Computed values

crystal; symmetry; case; method; result
Al4B6O15; R3; temperature: 300; Boltzmann equation in r2SCAN; "isotropic average of the lattice thermal conductivity tensor at 300 K (Boltzmann transport, r2SCAN meta-GGA) 14.64 W/(m K); lattice thermal conductivity along the least conductive direction at 300 K (BTE, r2SCAN) 10.67 W/(m K); κph anisotropy ratio (max/min, 300 K, r2SCAN-BTE) 2.12; average relative linewidth ⟨Γ/ω⟩ at 300 K from the r2SCAN phonon Boltzmann equation 0.80 %; wave-like tunneling fraction of the lattice thermal conductivity at 300 K from the Boltzmann transport equation with r2SCAN 2.96 %"
Ga2Te5; P4/nnc; temperature: 300; Boltzmann equation in r2SCAN+rVV10; "isotropic average of the lattice thermal conductivity tensor at 300 K (Boltzmann transport, r2SCAN meta-GGA) 1.36 W/(m K); lattice thermal conductivity along the least conductive direction at 300 K (BTE, r2SCAN) 1.10 W/(m K); κph anisotropy ratio (max/min, 300 K, r2SCAN-BTE) 1.71; average relative linewidth ⟨Γ/ω⟩ at 300 K from the r2SCAN phonon Boltzmann equation 1.72 %; wave-like tunneling fraction of the lattice thermal conductivity at 300 K from the Boltzmann transport equation with r2SCAN 8.29 %"
Na2TaNbO4; P-3m1; temperature: 300; Boltzmann equation in r2SCAN; "isotropic average of the lattice thermal conductivity tensor at 300 K (Boltzmann transport, r2SCAN meta-GGA) 32.00 W/(m K); lowest directional κL at 300 K (r2SCAN) 3.46 W/(m K); lattice thermal conductivity anisotropy κ_max/κ_min at 300 K (r2SCAN) 13.4; mean phonon Γ/ω (r2SCAN, 300 K) 0.9 %; wave-like tunneling fraction of the lattice thermal conductivity at 300 K from the Boltzmann transport equation with r2SCAN 1.00 %"
Cu2SiTe3; #9; temperature: 300; Boltzmann equation in r2SCAN; "isotropic average of the lattice thermal conductivity tensor at 300 K (Boltzmann transport, r2SCAN meta-GGA) 6.16 W/(m K); lattice thermal conductivity along the least conductive direction at 300 K (BTE, r2SCAN) 6.04 W/(m K); κph anisotropy ratio (max/min, 300 K, r2SCAN-BTE) 1.05; average relative linewidth ⟨Γ/ω⟩ at 300 K from the r2SCAN phonon Boltzmann equation 1.32 %"
marcasite-type RuTe2; Pnnm; temperature: 300; Boltzmann equation in r2SCAN; "isotropic average of the lattice thermal conductivity tensor at 300 K (Boltzmann transport, r2SCAN meta-GGA) 23.37 W/(m K); lattice thermal conductivity along the least conductive direction at 300 K (BTE, r2SCAN) 21.11 W/(m K); κph anisotropy ratio (max/min, 300 K, r2SCAN-BTE) 1.25; average relative linewidth ⟨Γ/ω⟩ at 300 K from the r2SCAN phonon Boltzmann equation 0.20 %; wave-like tunneling fraction of the lattice thermal conductivity at 300 K from the Boltzmann transport equation with r2SCAN 0.17 %"
Si2TeS; #4; temperature: 300; Boltzmann equation in r2SCAN+rVV10; "isotropic average of the lattice thermal conductivity tensor at 300 K (Boltzmann transport, r2SCAN meta-GGA) 8.04 W/(m K); lattice thermal conductivity along the least conductive direction at 300 K (BTE, r2SCAN) 1.03 W/(m K); κph anisotropy ratio (max/min, 300 K, r2SCAN-BTE) 12.98; average relative linewidth ⟨Γ/ω⟩ at 300 K from the r2SCAN phonon Boltzmann equation 0.93 %; wave-like tunneling fraction of the lattice thermal conductivity at 300 K from the Boltzmann transport equation with r2SCAN 0.79 %"
Sc2SnS5; C2/m; temperature: 300; Boltzmann equation in r2SCAN; "isotropic average of the lattice thermal conductivity tensor at 300 K (Boltzmann transport, r2SCAN meta-GGA) 4.94 W/(m K); lowest directional κL at 300 K (r2SCAN) 2.05 W/(m K); lattice thermal conductivity anisotropy κ_max/κ_min at 300 K (r2SCAN) 4.2; mean phonon Γ/ω (r2SCAN, 300 K) 2.0 %; wave-like tunneling fraction of the lattice thermal conductivity at 300 K from the Boltzmann transport equation with r2SCAN 3.65 %"
CuNb3O8; #1; temperature: 300; Boltzmann equation in r2SCAN; "isotropic average of the lattice thermal conductivity tensor at 300 K (Boltzmann transport, r2SCAN meta-GGA) 4.33 W/(m K); lattice thermal conductivity along the least conductive direction at 300 K (BTE, r2SCAN) 1.57 W/(m K); κph anisotropy ratio (max/min, 300 K, r2SCAN-BTE) 3.85; average relative linewidth ⟨Γ/ω⟩ at 300 K from the r2SCAN phonon Boltzmann equation 3.34 %; wave-like tunneling fraction of the lattice thermal conductivity at 300 K from the Boltzmann transport equation with r2SCAN 19.17 %"